[r2SCAN+D3(BJ)-ATM] ScSb2SeS3Br (Cm) (remark: doubtful: it includes the strain energy of another functional's geometry): energy relative to the composition-weighted average of ScSb2S4Br and ScSb2Se4Br in their C2/m forms = -8.618 meV atom⁻¹